formula & case & method & remark & result \\
\hline
S substituting for Al at the Σ5 (210)[001] symmetric tilt grain boundary in CsCl-type RuAl & one solute atom per 1.19 nm² & PBEsol & not checked against measurements & minimum segregation energy over all sites, relative to a substitutional site in bulk RuAl (negative if bound) -1.00 eV \\
Mn substituting for Ru at the metastable form of the coincidence interface of RuAl(110) with O-terminated α-quartz SiO2(0001) & one solute atom per 1.26 nm², matched at 10:6 surface cells, rotated by 0°, SiO2 strained by 1.1% and -1% & RPBE & not checked against measurements; an idealized interface, with no sites tried inside the SiO2; the partner has distorted; the clean interface may be only metastable; the host has moments that may be an artifact; the interface was relaxed in a higher electronic state & minimum segregation energy over all sites, relative to a substitutional site in bulk RuAl (negative if bound) -1.54 eV \\
S substituting for Al at the coincidence interface of RuAl(110) with Ti-terminated TiN(111) & substituting on the most open Al site, one solute atom per 1.64 nm², matched at 13:21 surface cells, rotated by 11.3°, TiN strained by 1.7% and -1.2% & r2SCAN & not checked against measurements; an idealized interface, with no sites tried inside the TiN & E_seg vs. substitutional solute in bulk RuAl (E_seg < 0: segregation favored) -0.37 eV \\
P substituting for Ru at the coincidence interface of RuAl(110) with Si-terminated 3C-SiC(111) & one solute atom per 1.64 nm², matched at 13:20 surface cells, rotated by 16.1°, SiC strained by 0.8% and -1.3% & PBEsol & not checked against measurements; an idealized interface, with no sites tried inside the SiC & minimum segregation energy over all sites, relative to a substitutional site in bulk RuAl (negative if bound) -1.00 eV \\
substitutional Cl on the Al site at the RuAl(110)/Ti(0001) coincidence interface & Al site, d = 0.4 Å from interface, 1.26 nm²/solute atom, surface cells 10:18, twist θ = 5.3°, ε(Ti) = -2.2% and -4.2% & r2SCAN & not checked against measurements; an idealized interface, with no sites tried inside the Ti & E_seg vs. substitutional solute in bulk RuAl (E_seg < 0: segregation favored) -1.23 eV \\
Al substituting for Ru at the coincidence interface of RuAl(110) with Ta-terminated WC-type TaN(0001) & substituting on the most compressed Ru site, one antisite atom per 1.51 nm², matched at 6:10 surface cells, rotated by 24.7°, TaN strained by 1.6% and -0.5% & r2SCAN & not checked against measurements; an idealized interface, with no sites tried inside the TaN & E_seg vs. substitutional solute in bulk RuAl (E_seg < 0: segregation favored) 0.68 eV \\